Formula & Symmetry & System & Method & Remark & Electron band mass [m_0] \\
\hline
Cs2Zn2Cl3Br3 & P-6m2 & +2.4% biaxial strain in the (10-10) plane & PBE & - & 0.38 \\
ordered Ga$_{0.5}$Al$_{0.5}$As & P3m1 & +1.2% biaxial strain in the (0001) plane & LAK & - & 0.12 \\
ordered PbZr$_{0.5}$Ti$_{0.5}$O$_3$ & P4/mmm & at 9 GPa & PBE & doubtful & 0.75 \\
ordered Ba$_{0.5}$Sr$_{0.5}$TiO$_3$ & Fm-3m & -4.5% uniaxial strain along [111], other dimensions held & PBE & - & 0.52 \\
ordered MgSe$_{0.75}$Te$_{0.25}$ & P3m1 & - & PBE & - & 0.19 \\
Mg4GeSiO8 & P3m1 & - & PBEsol & - & 0.41 \\
Sc$_2$InN$_3$ & Immm & - & PBE & - & 0.42 \\
Sr2HfZrO6 & Pmm2 & - & LAK & - & 0.55 \\
ordered Cd$_{0.5}$Zn$_{0.5}$Al$_2$O$_4$ & F-43m & - & PBEsol & - & 0.32 \\
Hf3Ti3N4O6 & Cm & -1.2% biaxial strain in the (001) plane & PBEsol & - & 0.90 \\
AlN & - & free-standing 2D crystal & r2SCAN & - & 0.53 \\
ordered MgSn$_{0.5}$Ge$_{0.5}$O$_3$ & R3 & +0.8% uniaxial strain along [1-100] & PBEsol & - & 0.31 \\
defect chalcopyrite ZnGa$_2$Se$_4$ & I-4 & +1% biaxial strain in the (001) plane & GLLB-SC & - & 0.16 \\
ordered SrZr$_{0.5}$Ti$_{0.5}$O$_3$ & Amm2 & started as Amm2 & AM05+U & doubtful & 0.91 \\
TiSi$_5$N$_8$ & R-3m & - & r2SCAN & - & 0.71 \\
K$_2$MgF$_2$Cl$_2$ & I4/mmm & - & PBEsol & - & 0.50 \\